Simulation summary

| crystal | case | method | remark | E_CBM - E(0/2-) [eV] | E(0/2-) - E_VBM [eV] |
|---|---|---|---|---|---|
| O interstitial in amorphous InGaZnO4 | at a site where it rests at charge 0 as a peroxide ion, with O bonded to Ga at 2.04 Å, Zn at 2.16 Å, In at 2.27 Å, and O bonded to Ga at 2.06 Å, Ga at 2.15 Å, In at 2.42 Å | DD-PBE0 | a learned potential made the glass; not checked against measurements, and a related check on crystals missed; one site in one model | 1.23 | 2.30 |